First-principles data

amorphous Si75Al25 oxynitride with 51% N
functional: r2SCAN+rVV10
remark: a learned potential made the glass; this method failed its lab check; its conductivities tend to be low
Allen-Feldman thermal conductivity (600 K): 1.54 W/(m K)

a-Al₀.₄Ta₀.₃₇Zr₀.₁₈Si₀.₀₅O₁.₉₈
functional: r2SCAN+rVV10
remark: a learned potential made the glass; this method failed its lab check; its conductivities tend to be low
Allen-Feldman thermal conductivity (600 K): 0.990 W/(m K)

a-Si₀.₅₅P₀.₃K₀.₁₅O₁.₉₃
functional: r2SCAN+rVV10
remark: a learned potential made the glass; the cells have voids; this method failed its lab check; its conductivities tend to be low
Allen-Feldman thermal conductivity (100 K): 0.338 W/(m K)
Allen-Feldman thermal conductivity (150 K): 0.451 W/(m K)
Allen-Feldman thermal conductivity (200 K): 0.532 W/(m K)
Allen-Feldman thermal conductivity (250 K): 0.591 W/(m K)
Allen-Feldman thermal conductivity (400 K): 0.699 W/(m K)
Allen-Feldman thermal conductivity (500 K): 0.740 W/(m K)

a-Al₀.₆₁Si₀.₂₃Y₀.₁₆O₁.₆₁
functional: r2SCAN+rVV10
remark: a learned potential made the glass; this method failed its lab check; its conductivities tend to be low
Allen-Feldman thermal conductivity (100 K): 0.458 W/(m K)
Allen-Feldman thermal conductivity (150 K): 0.675 W/(m K)
Allen-Feldman thermal conductivity (200 K): 0.834 W/(m K)
Allen-Feldman thermal conductivity (250 K): 0.951 W/(m K)
Allen-Feldman thermal conductivity (400 K): 1.15 W/(m K)
Allen-Feldman thermal conductivity (500 K): 1.21 W/(m K)

amorphous Ge49Si8Te29Se14
functional: r2SCAN+rVV10
remark: a learned potential made the glass; this method failed its lab check; its conductivities tend to be low
Allen-Feldman thermal conductivity (600 K): 0.185 W/(m K)

a-Y₀.₃₉Ta₀.₃₆Ti₀.₂₅O₁.₉₈
functional: r2SCAN+rVV10
remark: a learned potential made the glass; this method failed its lab check; its conductivities tend to be low
Allen-Feldman thermal conductivity (100 K): 0.417 W/(m K)
Allen-Feldman thermal conductivity (150 K): 0.575 W/(m K)
Allen-Feldman thermal conductivity (200 K): 0.690 W/(m K)
Allen-Feldman thermal conductivity (250 K): 0.772 W/(m K)
Allen-Feldman thermal conductivity (400 K): 0.906 W/(m K)
Allen-Feldman thermal conductivity (500 K): 0.948 W/(m K)

a-B-H-C-N (29 at.% H, 15 at.% C and 10 at.% N, balance B, mass density 1.851 g cm⁻³)
functional: r2SCAN+rVV10
remark: a learned potential made the glass; this method failed its lab check; its conductivities tend to be low
Allen-Feldman thermal conductivity (600 K): 1.39 W/(m K)

amorphous Sn76Zn24 oxide
functional: r2SCAN+rVV10
remark: a learned potential made the glass; this method failed its lab check; its conductivities tend to be low
Allen-Feldman thermal conductivity (600 K): 0.929 W/(m K)

a-Si₀.₅₈Al₀.₂₄Sr₀.₁₁B₀.₀₇O₁.₇₃
functional: r2SCAN+rVV10
remark: a learned potential made the glass; this method failed its lab check; its conductivities tend to be low
Allen-Feldman thermal conductivity (100 K): 0.414 W/(m K)
Allen-Feldman thermal conductivity (150 K): 0.573 W/(m K)
Allen-Feldman thermal conductivity (200 K): 0.685 W/(m K)
Allen-Feldman thermal conductivity (250 K): 0.765 W/(m K)
Allen-Feldman thermal conductivity (400 K): 0.905 W/(m K)
Allen-Feldman thermal conductivity (500 K): 0.955 W/(m K)

amorphous As11Te50Se39
functional: r2SCAN+rVV10
remark: a learned potential made the glass; this method failed its lab check; its conductivities tend to be low
Allen-Feldman thermal conductivity (600 K): 0.140 W/(m K)

amorphous Si84Ca9B7 oxide
functional: r2SCAN+rVV10
remark: a learned potential made the glass; this method failed its lab check; its conductivities tend to be low
Allen-Feldman thermal conductivity (100 K): 0.452 W/(m K)
Allen-Feldman thermal conductivity (150 K): 0.625 W/(m K)
Allen-Feldman thermal conductivity (200 K): 0.746 W/(m K)
Allen-Feldman thermal conductivity (250 K): 0.833 W/(m K)
Allen-Feldman thermal conductivity (400 K): 0.990 W/(m K)
Allen-Feldman thermal conductivity (500 K): 1.05 W/(m K)

a-Ge₀.₂₂Sb₀.₀₉Te₀.₄₅Se₀.₂₄
functional: r2SCAN+rVV10
remark: a learned potential made the glass; this method failed its lab check; its conductivities tend to be low
Allen-Feldman thermal conductivity (600 K): 0.141 W/(m K)

amorphous Ge38In19Se43
functional: r2SCAN+rVV10
remark: a learned potential made the glass; this method failed its lab check; its conductivities tend to be low
Allen-Feldman thermal conductivity (600 K): 0.221 W/(m K)

a-Si-H-N (37 at.% H and 8 at.% N, balance Si, mass density 1.890 g cm⁻³)
functional: r2SCAN+rVV10
remark: a learned potential made the glass; this method failed its lab check; its conductivities tend to be low
Allen-Feldman thermal conductivity (600 K): 0.518 W/(m K)

a-Sn₀.₀₈Te₀.₈₅S₀.₀₇
functional: r2SCAN+rVV10
remark: a learned potential made the glass; this method failed its lab check; its conductivities tend to be low
Allen-Feldman thermal conductivity (600 K): 0.148 W/(m K)

a-Ta₀.₆₇Ti₀.₁₃Ge₀.₁₂Hf₀.₀₈O₂.₃₃
functional: r2SCAN+rVV10
remark: a learned potential made the glass; this method failed its lab check; its conductivities tend to be low
Allen-Feldman thermal conductivity (600 K): 0.839 W/(m K)

a-Hf₀.₇₆Sc₀.₁₄Ta₀.₁O₁.₉₈
functional: r2SCAN+rVV10
remark: a learned potential made the glass; this method failed its lab check; its conductivities tend to be low
Allen-Feldman thermal conductivity (600 K): 1.02 W/(m K)

a-Ge₀.₂₄As₀.₃Te₀.₂₆Se₀.₂
functional: r2SCAN+rVV10
remark: a learned potential made the glass; this method failed its lab check; its conductivities tend to be low
Allen-Feldman thermal conductivity (600 K): 0.147 W/(m K)

amorphous zirconium yttrium oxynitride (Y/(Zr+Y) = 0.36, N/(N+O) = 0.2)
functional: r2SCAN+rVV10
remark: a learned potential made the glass; this method failed its lab check; its conductivities tend to be low
Allen-Feldman thermal conductivity (600 K): 1.10 W/(m K)

amorphous aluminum lanthanum oxynitride (La/(Al+La) = 0.05, N/(N+O) = 0.5)
functional: r2SCAN+rVV10
remark: a learned potential made the glass; this method failed its lab check; its conductivities tend to be low
Allen-Feldman thermal conductivity (100 K): 0.496 W/(m K)
Allen-Feldman thermal conductivity (150 K): 0.821 W/(m K)
Allen-Feldman thermal conductivity (200 K): 1.07 W/(m K)
Allen-Feldman thermal conductivity (250 K): 1.26 W/(m K)
Allen-Feldman thermal conductivity (400 K): 1.57 W/(m K)
Allen-Feldman thermal conductivity (500 K): 1.67 W/(m K)

amorphous Ge25Si25Te50
functional: r2SCAN+rVV10
remark: a learned potential made the glass; this method failed its lab check; its conductivities tend to be low
Allen-Feldman thermal conductivity (600 K): 0.150 W/(m K)

a-C-N-Si-H (26 at.% N, 21 at.% Si and 8 at.% H, balance C, mass density 2.887 g cm⁻³)
functional: r2SCAN+rVV10
remark: a learned potential made the glass; the alloy has partly unmixed; this method failed its lab check; its conductivities tend to be low
Allen-Feldman thermal conductivity (100 K): 0.474 W/(m K)
Allen-Feldman thermal conductivity (150 K): 0.805 W/(m K)
Allen-Feldman thermal conductivity (200 K): 1.08 W/(m K)
Allen-Feldman thermal conductivity (250 K): 1.30 W/(m K)
Allen-Feldman thermal conductivity (400 K): 1.71 W/(m K)
Allen-Feldman thermal conductivity (500 K): 1.85 W/(m K)

amorphous Sb29Ge26Te24Se21
functional: r2SCAN+rVV10
remark: a learned potential made the glass; this method failed its lab check; its conductivities tend to be low
Allen-Feldman thermal conductivity (100 K): 0.152 W/(m K)
Allen-Feldman thermal conductivity (150 K): 0.159 W/(m K)
Allen-Feldman thermal conductivity (200 K): 0.161 W/(m K)
Allen-Feldman thermal conductivity (250 K): 0.163 W/(m K)
Allen-Feldman thermal conductivity (400 K): 0.164 W/(m K)
Allen-Feldman thermal conductivity (500 K): 0.164 W/(m K)

a-Ge₀.₂₉As₀.₂₁Te₀.₄₂Se₀.₀₈
functional: r2SCAN+rVV10
remark: a learned potential made the glass; this method failed its lab check; its conductivities tend to be low
Allen-Feldman thermal conductivity (600 K): 0.137 W/(m K)

amorphous Sb27Se73
functional: r2SCAN+rVV10
remark: a learned potential made the glass; this method failed its lab check; its conductivities tend to be low
Allen-Feldman thermal conductivity (100 K): 0.140 W/(m K)
Allen-Feldman thermal conductivity (150 K): 0.148 W/(m K)
Allen-Feldman thermal conductivity (200 K): 0.151 W/(m K)
Allen-Feldman thermal conductivity (250 K): 0.153 W/(m K)
Allen-Feldman thermal conductivity (400 K): 0.154 W/(m K)
Allen-Feldman thermal conductivity (500 K): 0.155 W/(m K)

a-Si₀.₄₂Al₀.₃₄Sr₀.₂₄O₁.₅₉
functional: r2SCAN+rVV10
remark: a learned potential made the glass; this method failed its lab check; its conductivities tend to be low
Allen-Feldman thermal conductivity (600 K): 0.893 W/(m K)

a-Hf₀.₇₈La₀.₁₄Si₀.₀₈O₁.₉₃
functional: r2SCAN+rVV10
remark: a learned potential made the glass; this method failed its lab check; its conductivities tend to be low
Allen-Feldman thermal conductivity (600 K): 0.897 W/(m K)

a-Ga₀.₄₃Sn₀.₄₂Zn₀.₀₉Al₀.₀₆O₁.₆₇
functional: r2SCAN+rVV10
remark: a learned potential made the glass; this method failed its lab check; its conductivities tend to be low
Allen-Feldman thermal conductivity (600 K): 0.943 W/(m K)

amorphous Hf78Zr22 oxide
functional: r2SCAN+rVV10
remark: a learned potential made the glass; this method failed its lab check; its conductivities tend to be low
Allen-Feldman thermal conductivity (100 K): 0.415 W/(m K)
Allen-Feldman thermal conductivity (150 K): 0.585 W/(m K)
Allen-Feldman thermal conductivity (200 K): 0.714 W/(m K)
Allen-Feldman thermal conductivity (250 K): 0.809 W/(m K)
Allen-Feldman thermal conductivity (400 K): 0.961 W/(m K)
Allen-Feldman thermal conductivity (500 K): 1.01 W/(m K)

a-B-N-H-C (41 at.% N, 8 at.% H and 7 at.% C, balance B, mass density 2.928 g cm⁻³)
functional: r2SCAN+rVV10
remark: a learned potential made the glass; the glass is under strong stress; this method failed its lab check; its conductivities tend to be low
Allen-Feldman thermal conductivity (100 K): 0.455 W/(m K)
Allen-Feldman thermal conductivity (150 K): 0.856 W/(m K)
Allen-Feldman thermal conductivity (200 K): 1.26 W/(m K)
Allen-Feldman thermal conductivity (250 K): 1.63 W/(m K)
Allen-Feldman thermal conductivity (400 K): 2.42 W/(m K)
Allen-Feldman thermal conductivity (500 K): 2.74 W/(m K)

amorphous aluminum lanthanum magnesium oxynitride (La/(Al+La+Mg) = 0.23, Mg/(Al+La+Mg) = 0.22, N/(N+O) = 0.07)
functional: r2SCAN+rVV10
remark: a learned potential made the glass; this method failed its lab check; its conductivities tend to be low
Allen-Feldman thermal conductivity (100 K): 0.432 W/(m K)
Allen-Feldman thermal conductivity (150 K): 0.646 W/(m K)
Allen-Feldman thermal conductivity (200 K): 0.802 W/(m K)
Allen-Feldman thermal conductivity (250 K): 0.913 W/(m K)
Allen-Feldman thermal conductivity (400 K): 1.09 W/(m K)
Allen-Feldman thermal conductivity (500 K): 1.15 W/(m K)

a-Si-B-H (35 at.% B and 28 at.% H, balance Si, mass density 2.081 g cm⁻³)
functional: r2SCAN+rVV10
remark: a learned potential made the glass; this method failed its lab check; its conductivities tend to be low
Allen-Feldman thermal conductivity (600 K): 0.584 W/(m K)